Computed values

Calculations on a substitutional Cr impurity at the Zn site (Cr_{Zn}) in wurtzite zinc oxide (P6₃mc) (charge state +1, 3 unpaired electrons) with r2SCAN yield an on-site force constant of Cr (softest direction) of 18.0 eV/Å², an on-site force constant of Cr (intermediate direction) of 18.5 eV/Å² and an on-site force constant of Cr (stiffest direction) of 21.7 eV/Å².
Calculations on the reaction Si-O + HBr → Si-Br + H-O of one molecule with one Si-O bond in amorphous SiOCN containing 11 atomic percent hydrogen (modeled as Si₄₀O₄₀N₁₈C₁₀H₁₄) (at one 1.61 Å bond picked as typical, with the attacked Si bonded to 2 O, 1 N and 1 C, and the leaving O to 2 Si at an angle of 152° to the bond, in the product) with r²SCAN+rVV10 (remark: the glass is a bond-switching model; the attacked bond doesn't fully break) yield a Bader charge of the attacked Si of 2.98 e, a Bader charge of the leaving O of -1.57 e, a Bader charge of the molecule's Br of -0.68 e and a Bader charge of the transferred H of 0.68 e.
Calculations on the K interstitial (Kᵢ) in 3R-molybdenum disulfide with HSE06 + a hydrogenic model with r²SCAN's band mass (remark: a lower state may be missing; this method missed its lab check) yield a transition level above valence band (+1/0) of 1.22 eV and a transition level below conduction band (+1/0) of 0.08 eV.
Calculations on the 8-formula-unit CaTiO₃ perovskite supercell with 2 Na substituted for Ca and 2 Ta for Ti (one SQS realization, zero-stress geometry, s.g. P1) with r²SCAN+rVV10 (remark: not checked against measurements) yield a mean bond length of Na of 2.518 Å, a shortest bond of Na of 2.315 Å, an effective coordination number of Na of 7.3, a largest displacement of Na from its ideal site of 0.12 Å, a mean bond length of Ca of 2.462 Å and a shortest bond of Ca of 2.300 Å.
Calculations on the solute Mn on the (110) surface of W (Im-3m) (unreconstructed, with the step along [1-11], on the vicinal (5 4 -1) surface with terraces 11.6 Å wide, one Mn per 8.2 Å of step, with Mn attached to the step as an adatom) with r²SCAN+rVV10 on rescaled PBEsol geometries (remark: relaxed with another moment than this method's) yield a magnetic moment of Mn of 3.9 μB.
With HSE06, we obtain for a substitutional Be impurity at the Si site adjacent to a substitutional Sc impurity at the Si site (Be_{Si}–Sc_{Si}) in 4H-silicon carbide (4H polytype, charge -2, spin 1/2, on the hexagonal site of Si and the quasi-cubic site of Si, about Cs symmetry, nucleus: Be with 4 C at 1.87 to 1.92 Å, part of the defect, 1.88 Å from the atom with the most spin) a net p spin on the atom (in its PAW sphere) of 0.002 electrons.
With HSE06 ΔSCF on r²SCAN geometries, we obtain for the O atom (of those within 4 Å) whose 1s level changes most at an O vacancy holding two H (charge 0) in amorphous indium-gallium oxide (3:1 In:Ga) (remark: not checked against measurements; a learned potential made the glass) a core-level O 1s binding-energy shift (relative to its element's mean in the defect-free film, mean over 8 sites) of -0.25 eV, a core-level O 1s binding-energy shift (relative to its element's mean in the defect-free film, lowest of 8 sites) of -0.61 eV, a core-level O 1s binding-energy shift (relative to its element's mean in the defect-free film, highest of 8 sites) of 0.22 eV and a scatter (1σ) of the core-level O 1s binding-energy shift (over 8 sites) of 0.28 eV.
Calculations on C₂H₂(ads) → CHC(ads) + H(ads) on Al/Cu-terminated θ-CuAl₂(101) with harmonic transition-state theory on rev-vdW-DF2 (remark: this method missed its lab check on barriers) yield a log10 of the forward rate constant in s⁻¹ (200 °C) of -3.7, a log10 of the forward rate constant in s⁻¹ (300 °C) of -0.7, a log10 of the forward rate constant in s⁻¹ (400 °C) of 1.5, a log10 of the backward rate constant in s⁻¹ (300 °C, per site at unit coverages) of 4.1 and a log10 of the reaction probability per collision from the gas (300 °C) of -0.6.
Calculations on a substitutional Ti impurity at the Hf site adjacent to the N interstitial (Ti_{Hf}–Nᵢ) in monoclinic hafnium oxide (P2₁/c) (total magnetic moment 0 μB for q = +3 and 1 μB for q = +2, metastable configuration at q = +3) with r2SCAN (remark: the host also self-traps holes; such barriers missed their lab check, and real ones can be far lower) yield a classical capture barrier from the configuration-coordinate curves (hole capture at charge +2) of 0.09 eV and a Marcus capture barrier (hole capture at charge +2) of 0.09 eV.
With PBEsol on r²SCAN+rVV10 geometries, we obtain for a free-standing (101) film of 6 cation layers cut from tetragonal (P42/nmc) ZrO2 (indexed on a 3.6 × 3.6 × 5.2 Å cell, bare, doped with 2 Nd for Zr and 1 O vacancy per 45 Å² cell, dopants in the middle layers) (remark: not checked against measurements; the doped film is only metastable; includes a rearrangement of a face) a solution energy (taking up hexagonal Nd2O3 and giving off monoclinic ZrO2) of -0.135 eV per Nd and a magnitude of the change on doping in the vacuum-level step of 0.48 eV.
Calculations on a substitutional N impurity at the O site (N_{O}) in rutile germanium dioxide (P4₂/mnm) (charge -1, C2v symmetry, atom: the defect's N, with 3 Ge as neighbours) with r2SCAN yield a single-atom (Einstein) wavenumber (stiffest axis, with all other atoms held) of 945 cm-1, a single-atom (Einstein) wavenumber (middle axis, with all other atoms held) of 791 cm-1 and a single-atom (Einstein) wavenumber (softest axis, with all other atoms held) of 377 cm-1.
With r2SCAN, we obtain for Te on As's site next to a vacancy of Ga in zinc-blende GaAs (F-43m) (in its lowest form at each charge) a relaxation volume (charge -2, Fermi level at the valence band top) of -4.8 Å³, a relaxation volume (charge -2, Fermi level at the conduction band bottom) of -40.2 Å³, a slope of the formation energy with tensile biaxial strain in the (001) plane (charge -2, Fermi level at the valence band top) of 25 meV/%, a slope of the formation energy with tensile strain under uniaxial stress along [110] (charge -2, Fermi level at the valence band top, minimum over orientations) of 7 meV/% and a slope of the formation energy with tensile strain under uniaxial stress along [110] (charge -2, Fermi level at the valence band top, maximum over orientations) of 18 meV/%.
With harmonic transition-state theory on optB88-vdW//rev-vdW-DF2, we obtain for the reaction Hf(N(CH3)2)2(Cp)* → Hf(N(CH3)2)(Cp)* + N(CH3)2* on Si-terminated HfSi(210) (axes b < c < a) (remark: the same calculation in rev-vdW-DF2 missed its lab check on barriers) a log10 of the forward rate constant in s⁻¹ (200 °C) of 2.7, a log10 of the forward rate constant in s⁻¹ (300 °C) of 4.6, a log10 of the forward rate constant in s⁻¹ (400 °C) of 6.0 and a log10 of the backward rate constant in s⁻¹ (300 °C, per site at unit coverages) of 5.9.
Calculations on a Ga atom (with a share of the trapped electrons; neighbours O at 1.86, 1.88 and 2.03 Å; nearest metal Ga at 2.39 Å; 1.89 Å from the defect) at an O vacancy (charge 0; the missing O was bonded to 3 Ga; nearest metals Ga at 1.4 Å, Ga at 1.9 Å, Ga at 2.7 Å, Zn at 3.2 Å and Ga at 3.5 Å) in amorphous gallium-zinc oxide (2:1 Ga:Zn) with HSE06 on r²SCAN geometries (remark: such values missed their lab check; a learned potential made the glass; the sign means little, as η is near 1) yield a quadrupole coupling C_Q of ⁷¹Ga of -32.5 MHz and a field-gradient asymmetry η of 0.95.
With G0W0@ωB97X-D3(BJ)//ωB97X-D3(BJ), we obtain for gaseous CoClBr (name: bromochlorocobalt) (remark: not checked against measurements) a binding energy of occupied level 1 (counted from the highest, with levels of like energy grouped) of 11.1 eV, a binding energy of occupied level 2 (counted from the highest, with levels of like energy grouped) of 11.1 eV, a binding energy of occupied level 3 (counted from the highest, with levels of like energy grouped) of 11.3 eV, a binding energy of occupied level 4 (counted from the highest, with levels of like energy grouped) of 12.1 eV, a binding energy of occupied level 5 (counted from the highest, with levels of like energy grouped) of 12.2 eV and a binding energy of occupied level 6 (counted from the highest, with levels of like energy grouped) of 12.2 eV.
With PBEsol ΔSCF on r²SCAN+rVV10 geometries, we obtain for a Cl atom (in Cl3Zr; bonded to Zr; one of 2 alike) of the adsorbed product of the step O-H* + ZrCl4 → O-ZrCl3* + HCl on hydroxylated β-Ga2O3(010), with 5.8 terminal OH and 5.8 bridging OH per nm² (coverage 0.73 per nm²) (remark: not checked against measurements; the product may have lower forms) a core-level Cl 2p3/2 binding-energy shift (relative to Cl bonded to Zr in gaseous ZrCl4) of -2.74 eV.